DFT results

## Rb2AgCl3 [Pnma]
r²SCAN+rVV10 shifted to the HSE06 gap results
direct absorption edge (α = 1 μm⁻¹): 4.55 eV
theoretical absorption onset relative to the band gap: 0.04 eV
direct absorption edge (α = 10 μm⁻¹): 5.64 eV
direct-transition absorption coefficient α(589 nm): 0.00 per μm
ideal solar conversion efficiency of a 0.5 micron thick PV cell without phonon-assisted absorption: 0.0 %

## Ca₂ZnSnF₈ [P2/m]
r2SCAN results
second-order elastic constant C11: 100 GPa
second-order elastic constant C12: 72.4 GPa
second-order elastic constant C13: 55.4 GPa
second-order elastic constant C22: 134 GPa
second-order elastic constant C23: 55.8 GPa
second-order elastic constant C33: 155 GPa

## PdTcF₆ [R-3]
r2SCAN results
number of electrons in occupied 4d states per Pd atom: 8.3
band center ε_4d − E_VBM of occupied Pd states: -1.87 eV
number of electrons in occupied 4d states per Tc atom: 4.5
band center ε_4d − E_VBM of occupied Tc states: -3.40 eV
number of electrons in occupied 2p states per F atom: 5.6
band center ε_2p − E_VBM of occupied F states: -4.46 eV

## Na₂Th(PO₄)₂ [C2/c]
r2SCAN results
theoretical E_g (direct): 5.62 eV
theoretical energy gap including spin-orbit interaction: 5.51 eV